Computed values

double perovskite Ba₂YReO₆; r2SCAN; density of states at the Fermi energy including spin-orbit interaction 0.35 per eV per atom
Li₂ScNpS₄ (P2/m); r2SCAN; density of states at the Fermi energy including spin-orbit interaction 0.03 per eV per atom